With r2SCAN+rVV10, we obtain for a loss peak (mostly the O-H stretch of hydrogen-bonded OH bonded to Si; the higher in wavenumber of 2 such) in the infrared difference spectrum (after less before, reacting groups only, field normal to the surface, 20 cm-1 line width) of the step O-H* + O-Hf(OH)3* → (O)2Hf(OH)2* + H2O (earlier: HfCl4 binds at O-H and loses Cl as HCl, then H2O replaces the grafted group's Cl with OH, releasing HCl (three times)) on amorphous SiO2 with 4.1 OH per nm² (1.5 nm² cell) (remark: such values missed their lab check in r2SCAN+rVV10; one small patch, and a learned potential made the glass; the product may have lower forms) a harmonic wavenumber of 3551 cm-1.